- an extra C atom in amorphous W2C, mean over cells: DFT (r2SCAN) (remark: not checked against measurements; an unconverged hop may be higher; exchange with the host's own atoms wasn't searched, and may be easier; a learned potential made the glass) zero-point correction to the activation energy of diffusion -0.03 eV